monoclinic AlW3Mo4 in P2, #3, shear strain of +3.6% between the [010] and [100] directions; DFT-r2SCAN; mean nearest-neighbor separation 2.690 Å; shortest W–neighbor distance in the first coordination shell 2.688 Å; largest W–ligand distance in the first coordination shell 2.768 Å
LiFeAs2O7 in C2, on the lattice of LiAlAs2O7; DFT-PBE; mean nearest-neighbor separation 1.742 Å; mean Fe-site bond distance (CN = 6) 1.978 Å
tetragonal Ti3CN2 in I4/mmm, #139, constrained to the Hf3CN2 lattice; DFT-PBEsol; mean nearest-neighbor separation 2.200 Å; mean Ti-site bond distance (CN = 6) 2.266 Å
orthorhombic NiAgCuIn in Pmmm, #47, constrained to the PtAgCuIn lattice; DFT-PBEsol; mean nearest-neighbor separation 2.772 Å; mean Ni-site bond distance (CN = 12) 2.814 Å